First-principles data

| Compound | System | Method | C–Co–O interatomic angle [°] | N–Co–O interatomic angle [°] |
|---|---|---|---|---|
| gaseous Co(CO)2(NO)(OH2) | name: aquadicarbonyl(nitrosyl)cobalt | ωB97X-D3(BJ) | 99 | 111 |